Task: estimate the r²SCAN result for B substituting for Si at the Si(001)/SiO₂ interface (dimer-containing model) (0.42×10¹⁴ per cm²) (remark: an idealized interface; this method failed its lab check).
Answer: segregation energy relative to bulk silicon -0.24 eV

Task: estimate the HSE result for Al in place of Ga or In at the interface of TiN(001) on In0.5Ga0.5As(001) (1.44×10¹⁴ per cm²) (remark: an idealized interface; the same calculation in r2SCAN failed its lab check on Si and Ge).
Answer: energy to transfer the dopant from the In₀.₅Ga₀.₅As interior to the interface -0.09 eV

Q: What does HSE give for Al in place of In at the interface of TiN(001) on InP(001) (1.43×10¹⁴ per cm²) (remark: an idealized interface; the same calculation in r2SCAN failed its lab check on Si and Ge)?
A: The energy to transfer the dopant from the InP interior to the interface is -0.20 eV.

Q: What does r²SCAN give for interstitial H at the In₀.₂₅Ga₀.₇₅N/GaN(0001) interface (0.95×10¹⁴ per cm²)?
A: The energy to transfer the dopant from the GaN interior to the interface is -0.60 eV and the energy to transfer the dopant from the In₀.₂₅Ga₀.₇₅N interior to the interface is -0.08 eV.

Q: What does r²SCAN give for interfacial germanium impurity on silicon lattice sites, epitaxial NiSi₂(111) on Si(111), type B (0.49×10¹⁴ per cm²) (remark: an idealized interface; this method failed its lab check)?
A: The segregation energy relative to bulk silicon is -0.01 eV, the energy to transfer the dopant from the NiSi₂ interior to the interface is -0.48 eV and the Schottky barrier height change for electrons relative to the clean interface is 0.00 eV.

Q: What does r²SCAN give for Bi-doped MoSi₂(001)/Si(110) interface (Bi on Si site) (1.59×10¹⁴ per cm²) (remark: the contact is strongly strained; the reference site may not be converged; an idealized interface; this method failed its lab check)?
A: The segregation energy relative to bulk silicon is -1.05 eV, the energy to transfer the dopant from the MoSi₂ interior to the interface is -2.86 eV and the ΔE for impurity transfer (bulk Si → bulk MoSi₂) is 1.81 eV.

Task: estimate the r²SCAN result for NiSi(212)/Si(001) junction with Pt replacing Ni at the interface (1.69×10¹⁴ per cm²) (remark: the contact is strongly strained; an idealized interface; this method failed its lab check).
Answer: energy to transfer the dopant from the NiSi interior to the interface -0.23 eV

Task: estimate the r²SCAN result for Be_In substitutional defect at the interface between TiN(001) and InP(001) (0.72×10¹⁴ per cm²) (remark: the reference site may not be converged; an idealized interface; this method failed its lab check on Si and Ge).
Answer: energy to transfer the dopant from the InP interior to the interface -0.65 eV